harmonic transition-state theory on rev-vdW-DF2 gives the reaction Ir(CH2CHCH2)(CH2CCH2)* → Ir(CH2CHCH2)* + CH2CCH2* on Si-terminated IrSi(011) (axes b < a < c) precovered with 15.3 Si per nm² (1.57 nm² cell) (remark: this method missed its lab check on clean surfaces' barriers; the surface itself rearranges; the saddle has no imaginary mode on a rigid slab; the layer is metastable; the saddle is mainly another motion than the bond's breaking) a log10 k_f(200 °C) in s⁻¹ of 1.8, a log10 k_f(300 °C) in s⁻¹ of 3.8 and a log10 k_f(400 °C) in s⁻¹ of 5.1.
harmonic transition-state theory on RPBE//rev-vdW-DF2 gives the reaction Ni(CH3C(O)CHC(CH2)O)(acac)* → Ni(acac)* + CH3C(O)CHC(CH2)O* on Al-terminated Ni2Al3(10-11) (acac: acetylacetonate) (remark: the barrier may be far too high, as the path may not begin at the reactant's lowest pose) a log10 k_f(200 °C) in s⁻¹ of 4.6, a log10 k_f(300 °C) in s⁻¹ of 6.1, a log10 k_f(400 °C) in s⁻¹ of 7.1 and a log10 of the backward rate constant in site⁻¹ s⁻¹ at 300 °C and unit coverages of -6.4.